Calculated properties

r²SCAN predicts that titanium nitride (Ti28N33) (space group Fmmm, #69) has a bulk elastic modulus of 255 GPa.
r²SCAN predicts that thorium protactinium oxide (ThPaO4) (space group Fd-3m, #227) has a magnetic moment per atom of 0.17 μB per atom.
HSE gives CuHgBeAlTe4 (space group I-4, #82) a theoretical minimum direct energy gap of 1.78 eV and a theoretical SOC-corrected band gap of 1.48 eV.
r²SCAN gives Ta2Nb2C3Sb2 (space group P-3m1, #164) a magnetic moment per atom of 0.00 μB per atom.
G0W0 from r2SCAN (with r2SCAN's spin-orbit coupling added) predicts that potassium cadmium telluride (K2Cd3Te4) (space group C2/c, #15) has a theoretical lowest direct energy gap at the G0W0 level including spin–orbit interaction of 2.56 eV and a theoretical difference between the direct and fundamental band gaps (G0W0+SOC) of 0.00 eV.
r²SCAN gives barium palladium oxide (Ba8Pd8O23) (space group P-1, #2) (no spin) a formation energy from the elements of -1.65 eV per atom.
r²SCAN gives KRaZrSbO6 (space group P4/nmm, #129) an atomic volume of 14.0 Å³/atom.
r²SCAN predicts that Mg10Hg2B18O39 (space group P3m1, #156) has a crystal density of 3.78 g/cm³, a formation energy ΔE_cp relative to the most competing phases of 23 meV/atom and a cohesive energy (E_coh) of 6.10 eV per atom.
r²SCAN predicts that the (100) surface of CsAg5Se3 (space group P42/mnm) has a surface formation energy of 0.38 J m-2.
r2SCAN+rVV10 gives NaGaAlAsTe2 (space group Pmm2, #25) a magnetic moment per atom of 0.00 μB per atom.
r²SCAN predicts that Zr3TeO8 (space group P21/c, #14) has a crystal density of 5.86 g/cm³, a formation energy ΔE_cp relative to the most competing phases of 22 meV/atom and a cohesive energy (E_coh) of 6.56 eV per atom.
r²SCAN predicts that CsRbSc4Hf6N12 (space group Pmma, #51) has an atomic volume of 13.1 Å³/atom.